DFT (r2SCAN) run on Σ31 (651)[-111] symmetric tilt grain boundary in diamond-cubic Si (remark: may depend on the cell's size) finished: shortest Si-Si distance = 2.28 Å
DFT (r2SCAN) run on (107)[010] symmetric tilt grain boundary in C11b WSi₂ finished: shortest Si-Si distance = 2.25 Å, shortest Si-W distance = 2.50 Å, shortest W-W distance = 3.12 Å